Ge on Al's site next to a vacancy of Al in wurtzite AlN [P63mc] (charge -1, spin 1/2, about Cs symmetry, nucleus: N with 4 Al at 1.89 to 1.91 Å, 2.87 Å from the atom with the most spin) was studied in r2SCAN on HSE06 geometries, where its ¹⁴N nuclear quadrupole coupling constant equals 0.09 MHz and its Voronoi atomic spin population ρ equals 0.038 electrons.